Calculated properties

crystal & system & method & remark & ¹¹⁵In quadrupolar coupling constant C_Q [MHz] \\
\hline
low-density a-InGaZnO$_{4}$ (ρ = 4.75 g/cm³) & In atom (bonded to 5 O; 2.56 Å from the defect) at interstitial H (charge +1; as a hydroxyl; nearest metals In at 2.6 Å, In at 2.6 Å, In at 3.0 Å, Ga at 3.0 Å and Zn at 3.3 Å) & HSE06 on r2SCAN geometries & such values missed their lab check, which had only other elements; a learned potential made the glass; the sign means little, as η is near 1 & 246 \\